hexagonal Mg2Ga(0001) [P6_3/mmc], 7.2 Å thin film / WC (remark: doubtful) / density of states within about 0.2 eV of the Fermi energy 0.510 states/eV per atom
orthorhombic Rh2Si(100) [Pnma], 10.7 Å thin film / SCAN+rVV10 / density of states within about 0.2 eV of the Fermi energy 0.727 states/eV per atom